r2SCAN with HSE06 band edges predicts that the point defect H_{i} in MgCN2 in P63/mmc, #194 (in the growth that favours it most) has a formation energy with Fermi level at valence band top (charge +1) of 0.07 eV and a formation energy with Fermi level at valence band top (charge -1) of 5.07 eV.
r2SCAN with HSE06 band edges predicts that the point defect O_{i} in BaCO3 in Pmmn, #59 (in the growth that favours it most) (remark: further charges may be stable) has a formation energy with Fermi level at valence band top (charge 0) of 3.50 eV, a formation energy with Fermi level at valence band top (charge -1) of 5.56 eV and a formation energy with Fermi level at valence band top (charge -2) of 7.88 eV.